r²SCAN with semicore states run on a-InGaZnO₄ (cooling rate 3 K/ps), O atom (bonded to 2 In and 2 Ga at 1.88 to 2.42 Å), sample 4, generated by quenching, no defect introduced (remark: such values missed their lab check; a learned potential made the glass; the sign means little, as η is near 1) finished: quadrupole coupling C_Q of ¹⁷O = -3.79 MHz